Calculated properties

crystal & space group & theory & remark & result & measured \\
\hline
ZnRh2O4 & Fd-3m & r²SCAN & - & density 7.20 g/cm³; energy above competing phases -37 meV/atom; cohesive energy 4.53 eV/atom & - \\
Y3P2Se & No. 71 & PBEsol & - & resistivity at 300 K of a square wire 8 nm wide 28.6 μΩ cm & - \\
Ba2MgPdH6 & Fm-3m & HSE06 & - & calculated band gap 0.18 eV & - \\
Hg2AgAsI2 & No. 122 & HSE06 & - & calculated band gap 0.92 eV & - \\
zirconium beryllium carbide (ZrBeC) & No. 187 & r²SCAN & - & density 5.97 g/cm³; energy above competing phases 39 meV/atom; cohesive energy 6.37 eV/atom; states at Fermi level 0.05 per eV per atom & - \\
praseodymium arsenide (Pr4As3) & No. 220 & r²SCAN & - & density 6.95 g/cm³; energy above competing phases 48 meV/atom; states at Fermi level 0.99 per eV per atom & density 7.196 g/cm³ (anti-Th3P4 type, X-ray diffraction) \\
TiGeTe6 & No. 12 & r2SCAN+D4 & - & volume 30.2 Å³/atom & - \\
sodium mercury fluoride (Na2HgF4) & No. 62 & r²SCAN & without LO-TO splitting & highest zone-center phonon frequency 404 cm-1 & - \\